Computed values

formula	case	method	remark	Mg 2p3/2 core-level shift with respect to the substrate line [eV]
hydroxylated MgO(111), with 13.1 bridging OH per nm²	Mg atom (in C5H5MgO3; bonded to C, and to 3 O of the surface) of the adsorbed product of the step O-Mg(C5H5)* + O3 → O-Mg(C5H5O3)* (earlier: MgCp2 binds at O-H and loses Cp as CpH), coverage 1.09 per nm²	PBEsol ΔSCF on r²SCAN+rVV10 geometries	its lab check passed, but had no case like this; the product may have lower forms	0.70